First-principles data

At the r2SCAN+rVV10 level, CsBiCdCl6 (#149) shows a formation energy of -1.56 eV per atom.
At the r2SCAN level, Cu2HfIn (#194) shows a formation energy of -0.21 eV per atom.
According to r2SCAN+rVV10, Ca2InBi3 (#15) has a formation energy of -0.56 eV per atom.
At the r2SCAN level, Y6Fe2Ge (Immm) shows a formation energy of -0.16 eV per atom.
At the r2SCAN+rVV10 level, Tl3Br2Cl (#71) shows a formation energy of -1.00 eV per atom.
According to r2SCAN+rVV10, C14H17NO6S (#2) has a formation energy of -0.36 eV per atom.
According to r2SCAN, PbGa2Sb2O7 (#155) has a formation energy of -1.62 eV per atom.
At the r2SCAN level, MgNiSi3 (Cmmm) shows a formation energy of -0.20 eV per atom.
According to r2SCAN, Zn2Fe2OTe3 (P-4m2) has a formation energy of -0.35 eV per atom.
At the r2SCAN+rVV10 level, C6H4Cl3N (P21) shows a formation energy of -0.14 eV per atom.
According to r2SCAN, Sr6PdPt (#148) has a formation energy of -0.46 eV per atom.
At the r2SCAN level, Ba3AlSn2O9 (#164) shows a formation energy of -2.54 eV per atom.